At the DFT (PBEsol) level, tetragonal AsFe2Li2P [P4mm, No. 99] ([001] axis strained by -2.25%, remaining dimensions unchanged) shows a ⟨dNN⟩ of 2.340 Å, a minimum first-shell distance around P of 2.191 Å and a longest P–neighbour distance in the first coordination sphere of 2.191 Å. At the DFT-LDA level, orthorhombic Ag-Au-Sn compound AgAuSn8 [C222, No. 21] (cell parameters taken from NiAuSn8) shows a ⟨dNN⟩ of 2.786 Å and an average distance from the Ag site to its 8 nearest neighbors of 2.805 Å. According to DFT-LDA, sphalerite-type CdTe (cell parameters taken from HgTe) has a ⟨dNN⟩ of 2.787 Å and an average distance from the Cd site to its 4 nearest neighbors of 2.787 Å. At the DFT (PBEsol) level, tetragonal O8SiWY2 [I-4, No. 82] ([001] axis strained by +1.5%, remaining dimensions unchanged) shows a ⟨dNN⟩ of 1.834 Å, a minimum first-shell distance around Y of 2.274 Å and a longest Y–neighbour distance in the first coordination sphere of 2.443 Å.